DFT results

With r2SCAN, we obtain for BaMg2P2O8 in P-3 an effective mass of electrons of 0.53 m0.